Simulation summary

DFT (PBEsol) gives IrRhGe₄ (P4/mmm, No. 123) a formation enthalpy of -0.31 eV/atom.

rev-vdW-DF2 gives Hf₂TiTe₆ (C2/m, No. 12) a formation enthalpy of -0.76 eV/atom.